According to rev-vdW-DF2, NH2NH adsorbed on a (10-15) ruthenium surface already carrying 1.8 acetylacetonate groups per square nanometer (1.69 nm² cell, acac: acetylacetonate) has a shortest bond from adsorbate N to surface Ru of 2.08 Å, a longest N-H bond length within the adsorbate of 1.03 Å and a N-N bond length within the adsorbate of 1.42 Å.